First-principles data

Ni$_{4}$Cu$_{3}$Si (I4/mmm) by r²SCAN → bulk modulus 204 GPa
Sm5Ir3 (P4/ncc) by r²SCAN → shear modulus 25 GPa, Young's modulus 69 GPa